Computed values

In5Te3 (Cmcm) was studied in r2SCAN+rVV10, where its ε′(633 nm) equals 4.2 and its ε2 at 633 nm equals 32.
K3Au5In (Imma) was studied in r²SCAN, where its E_form equals -0.38 eV atom⁻¹.
SrMgIr (Pnma) was studied in r²SCAN, where its plasma frequency ωp equals 3.03 eV, its root-mean-square Fermi velocity equals 4.20 ×10⁵ m/s, its bulk resistivity × electron mean free path equals 24.4 ×10⁻¹⁶ Ω m², its lowest plasma frequency ωp equals 2.74 eV, its largest intraband plasma frequency equals 3.32 eV and its ρλ product along the best axis equals 22.2 ×10⁻¹⁶ Ω m².
C30H34N8O8 (P-1) was studied in r2SCAN+rVV10, where its N 2p PDOS per atom integrated over occupied states equals 3.4 and its band center ε_2p − E_VBM of occupied N states equals -4.24 eV.
LiY2IrO6 (P21/c) was studied in r²SCAN, where its electron effective mass m* equals 6.60 m_0.
Sr2MgZn2 (P4/mbm) was studied in r²SCAN, where its E_form equals -0.14 eV atom⁻¹.
Within r2SCAN+U, Co4B2S6O25 (P-1) is found to have an E above hull of 0.0 meV atom⁻¹ and a crystallographic density Dx of 3.36 g/cm^3.
Within r²SCAN, La4Ni3Zn (Pmm2) is found to have a La 5d projected DOS at the Fermi level (states/eV per La atom) of 1.06, a La 4f projected DOS at the Fermi level (states/eV per La atom) of 0.099, a Ni 3d projected DOS at the Fermi level (states/eV per Ni atom) of 0.35 and a Zn 3d projected DOS at the Fermi level (states/eV per Zn atom) of 0.012.
Na2PbBr4 (Cmmm) was studied in r2SCAN+rVV10, where its me*[001] equals 0.32 m_0, its electron m* (∥ b) equals 1.0 m_0 and its electron effective mass along the a axis equals 1.1 m_0.
HfV2 (P63/mmc) was studied in r²SCAN, where its Vzz(Hf) equals 5.52 ×10²¹ V/m², its hafnium electric field gradient (EFG) asymmetry parameter equals 0.45, its absolute value of the nuclear quadrupole coupling constant of hafnium equals 450 MHz and its highest pure quadrupole resonance frequency of hafnium equals 94.3 MHz.
Bi2ScO6 (P321) was studied in r²SCAN, where its crystallographic density Dx equals 7.68 g/cm^3.
Within r²SCAN, LaY3Mg2 (P4/mmm) is found to have a magnetization of 0.032 T and a spin polarization at EF of -17 %.
Within r2SCAN+rVV10, K2Nd2PaSe6 (C2/m) is found to have an E_form of -1.91 eV atom⁻¹.
Within r2SCAN shifted to the HSE06 gap, GaAsO3 (Pcca) is found to have an E_onset (direct absorption, α = 1/μm) of 4.02 eV, a theoretical offset of the absorption onset above the band gap of 0.77 eV, an E_onset (direct absorption, α = 10/μm) of 5.12 eV, a 589 nm absorption coefficient due to k-conserving transitions of 0.00 per μm and an ideal solar cell efficiency for a 0.5 μm thick absorber with direct absorption only of 0.1 %.
Sr6In2ON (Fm-3m) was studied in r2SCAN+rVV10, where its Pugh's ductility index (B/G) equals 1.32, its P-wave velocity VP equals 4.34 km s⁻¹, its transverse sound velocity equals 2.67 km s⁻¹, its mean sound velocity vm equals 2.94 km s⁻¹, its Debye temperature TD equals 287 K and its κph,min equals 0.58 W m⁻¹ K⁻¹.
MgPdPt (Pnma) was studied in r²SCAN, where its Pd 4d projected DOS at the Fermi level (states/eV per Pd atom) equals 0.27 and its Pt 5d projected DOS at the Fermi level (states/eV per Pt atom) equals 0.35.
Na3Cu2IrO6 (C2/m) was studied in HSE06, where its largest magnitude of the magnetisation integrated over one Cu-centred atomic sphere equals 0.91 Bohr magnetons, its largest magnitude of the magnetisation integrated over one Ir-centred atomic sphere equals 0.41 Bohr magnetons and its largest magnitude of the magnetisation integrated over one O-centred atomic sphere equals 0.30 Bohr magnetons.
Within r2SCAN+U, CaUSi2O7 (C2) is found to have an E above hull of 27 meV atom⁻¹ and a crystallographic density Dx of 4.99 g/cm^3.
Within r²SCAN, Rb2KAcF8 (I-4m2) is found to have a N(EF) with SOC of 0.31 per eV per atom.
Within HSE06, KTl2USe4 (P2/m) is found to have a theoretical band-gap energy of 1.12 eV.
Within r2SCAN+U+rVV10 shifted to the HSE06 gap, C14H18Co2N2O14 (P-1) is found to have a real part of the refractive index at 589 nm with the electric field 29° off the b axis of 1.67, a n (λ = 589 nm, E at 49° to a) of 1.75 and a refractive index n for 589 nm light polarised at 41° to the c axis of 1.83.
KBiCrCl6 (C2/c) was studied in HSE06, where its theoretical minimum vertical gap between the valence and conduction bands equals 3.17 eV and its theoretical band gap with SOC equals 2.94 eV.
Within HSE06, NaWO2(PO4) (P21/c) is found to have a theoretical band-gap energy of 5.12 eV.
Within r2SCAN+rVV10, CuP4Se3Cl (P21/c) is found to have an intralayer electron effective mass of 3.3 m_0, an electron density-of-states effective mass of 4.7 m_0, a Nc at 300 K of 2.5e+20 cm⁻³, an energy distance from the lowest conduction band to the next of 0.00 eV, a hole effective mass mh* of 2.5 m_0 and a hole eff. mass (in-plane) of 2.4 m_0.